crystal & symmetry & case & method & remark & result \\
\hline
amorphous InGaZnO$_4$ loaded with 7.7 nm⁻² HF, starting from the bare surface & - & recoil ejection of InF from the surface, single-trajectory MD, 8.361 eV recoil of the whole InF group along the outward surface normal, 3 In-O and 2 In-F bonds to the surface, In 1.80 Å below the highest atom, 1.16 nm² cell, 0 K, departing fragment including ligands taken along by the kicked atoms and excluding any that broke off & r2SCAN molecular dynamics & may be off, as the trajectory didn't conserve energy well; a learned potential made the glass & surface-ward force on the departing fragment at 238.3 fs 1.65 eV/Å; surface-ward force on the departing fragment at 301.3 fs 2.79 eV/Å; surface-ward force on the departing fragment at 395.8 fs -1.00 eV/Å \\
amorphous Al$_2$O$_3$ capped with amorphous HfO$_2$ & - & O atom (bonded to 3 Al at 1.76 to 1.89 Å; 2.3 Å from the defect's centre; 1.9 Å into the amorphous Al2O3 from the interface) at an O vacancy (charge 0; 0.1 Å into the amorphous Al2O3 from the interface) in a stack & PBEsol ΔSCF on HSE06 geometries & atoms' shifts narrowly missed their lab check; one small model of the interface; a lower structure may be missing & O 1s binding energy shift with respect to the same atom without the defect -0.36 eV; initial-state contribution to the O 1s core-level shift relative to the same atom without the defect -0.02 eV; final-state term of ΔE$_B$(O 1s) relative to the same atom in the defect-free model -0.34 eV \\
Si (elemental silicon) & - & Au$_\text{Si}$–Ge$_\text{Si}$ pair, defect charge 0, electron spin 3/2, point symmetry close to C_3v & PBEsol on HSE06 geometries & the ground state is unsure & integrated spin density summed over all Au sites 0.45 electrons; integrated spin density summed over all Ge sites 0.24 electrons; integrated spin density summed over all Si sites 2.30 electrons \\
fluorinated m-ZrO$_2$(-111) with 18.0 F/nm² & - & ligand transfer F* + SiCl4 → Cl* + SiFCl3, which hands Cl to a top Zr atom (originally bonded to 5 F and 3 O; already with 1 Cl in place of as many F), A = 1.33 nm² per surface cell & RPBE//r2SCAN+rVV10 & not checked against measurements; the starting surface has a lower form; the surface is metastable, as it has a lower form & adsorption energy of the unreacted molecule (negative = exothermic) 0.34 eV; E(adsorbed products) − E(separated reactants) 1.74 eV; reaction energy ΔE = E(separated products) − E(separated reactants), lowest-energy surface structure found 0.30 eV \\
GaN (gallium mononitride) & - & B$_\text{Ga}$–Li$_\text{Ga}$ pair, net spin moment: 0 μB for charge 0, 1 μB for charge -1 & DD-r2SCAN & the same atoms are lower as another defect & total mass-weighted distortion ΔQ (0/-1) 4.75 amu^½ Å; ΔR$_{max}$ between charge states 0 and -1 0.64 Å \\
α-cristobalite SiO2(101) with 4.9 single silanols per nm² & - & band of the O-H stretch of weakly hydrogen-bonded OH bonded to Si (the higher in wavenumber of 2 such; 2 modes per cell) at the reacting site before the step O-SiMe3* + Al2Me6 → O-Al2Me5* + SiMe4 (earlier: SiMe3(NMe2) binds at O-H and loses NMe2 as HNMe2), 1.6 nm² cell & r2SCAN+rVV10 & - & mean bond length ⟨r⟩ of the stretching bonds 0.965 Å; Cartesian interatomic force constant along the bond 48.6 eV/Å²; H···O hydrogen-bond length 2.42 Å \\
Zr (zirconium) & P6$_3$/mmc & vacancy-assisted Y migration, on the Zr sublattice, in a pair with one Zr vacancy & r2SCAN & not checked against measurements & in-plane migration barrier, (001) plane 0.76 eV; upper bound on the migration barrier for three-dimensional diffusion 0.78 eV; highest saddle-point energy for solute jumps, relative to the most stable solute–vacancy pair 0.46 eV; vacancy–solute binding energy, positive for attraction 0.16 eV \\
cristobalite-like germanium(IV) selenide & I-42d & point defect Be$_\text{Ge}$ & r2SCAN+rVV10 & - & shortest Be–Se separation, defect charge 0 2.12 Å; displacement of Be from the lattice site in charge state 0 0.67 Å; shortest Be–Se separation, defect charge -1 2.18 Å; displacement of Be from the lattice site in charge state -1 0.27 Å; shortest Be–Se separation, defect charge -2 2.21 Å; displacement of Be from the lattice site in charge state -2 0.00 Å \\
amorphous 2:1:3 indium-gallium-zinc oxide & - & In atom (bonded to 6 O; 3.94 Å from the defect) at an O vacancy holding two H (charge +2; as one H on metal and a hydroxyl; the missing O was bonded to 1 Ga and 3 Zn; nearest metals Zn at 1.9 Å, Zn at 2.0 Å, Zn at 2.3 Å, Ga at 3.1 Å and Zn at 3.4 Å) & HSE06 on r2SCAN geometries & such values missed their lab check, which had only other elements; a learned potential made the glass & ¹¹⁵In quadrupolar coupling constant C_Q 152 MHz \\
amorphous Al2O3 with 7.2 OH per nm² & - & gain peak (mostly the O-H stretch of hydrogen-bonded OH bonded to two Al) in the infrared difference spectrum (after less before, reacting groups only, field normal to the surface, 20 cm-1 line width) of the step O-H* + HfCl4 → O-HfCl3* + HCl, 1.1 nm² cell & r2SCAN+rVV10 & not checked against measurements; one small patch, and a learned potential made the glass; other bonds also changed, which the equation doesn't show; the product may have lower forms & per-cell gain in infrared absorption intensity, given as that of one equally tall line 68 km/mol \\
Ru(cyclo-CCHCHCHCH)(C$_2$H$_5$)(CO)$_2$ adsorbed on the Ru(10-11) surface & - & - & rev-vdW-DF2 & a ligand is bound by another atom than usual; an adsorbate's ring lies on the surface, and has nearly left its metal; some starts fell apart, so it may be short-lived & total net Bader charge summed over the adsorbate atoms -1.11 e \\
exchange reaction Ti(CH$_3$)Cl$_3$(g) + SiH$_2$I$_2$(g) → Ti(CH$_3$)Cl$_2$I(g) + SiH$_2$ClI(g) & - & - & ωB97M-V//ωB97X-D3(BJ) & - & Eckart tunnelling correction κ for the highest-energy TS at 100 °C 1; Eckart tunnelling correction κ for the highest-energy TS at 200 °C 1; Eckart tunnelling correction κ for the highest-energy TS at 300 °C 1; Eckart tunnelling correction κ for the highest-energy TS at 400 °C 1 \\
Ti$_2$N (dititanium nitride) & P4$_2$/mnm & S hopping between interstitial positions, S on the N site with that atom kicked out in the ground state, along the fastest diffusion direction, [001], at 1 bar S$_2$, assuming a dilute solution and no compound formation & RPBE + harmonic transition-state theory on rescaled r2SCAN geometries and vibrations & not checked against measurements; the lowest interstitial has a host atom off its site, which may take a high barrier to reach; in the undisturbed crystal it would dissolve less, bind to vacancies more strongly and perhaps move faster; one saddle of the network is mostly a move of host atoms, with an assumed prefactor; reaching this path from the most stable site may cost more; beyond the dilute limit, so only a formal value & common logarithm of the permeability coefficient in atoms per metre per second at 100 °C 11.5 \\
initially bare AlN(10-10), after adsorbing 13.0 Cl per nm² & - & 0.93 nm² cell & rev-vdW-DF2//r2SCAN+rVV10 & a rebuilt layer, which a real surface needn't reach & ΔE$_{vac}$ vs. the unmodified surface (referenced to the potential deep in the slab) 2.27 eV \\
TiC (titanium(IV) carbide) & Fm-3m & point defect Li$_\text{Ti}$, Δμ$_i$ ≤ 0 and vacancy E$_f$ ≥ 0 as the only bounds on the rich limits, no limits from other compounds & r2SCAN & not checked against measurements & dissolution energy of Li from bulk Li (Ti-rich) 4.74 eV; dissolution energy of Li from bulk Li (C-rich) 3.93 eV \\
an O vacancy with Mg in place of Hf beside it near the interface of monoclinic HfO2(001) on amorphous SiO2 & - & 0.2 Å into the monoclinic HfO2 from interface 1 & HSE06 & one site in one model & net magnetic moment (spin only) in charge state 0 0.00 μ_B \\